Computed values

crystal	space group	theory	ΔHf [eV/atom]
Li2CdMn4N4	Pmm2	DFT-r2SCAN	-0.39
Zn3Fe2O6	R3m	r2SCAN+U	-1.65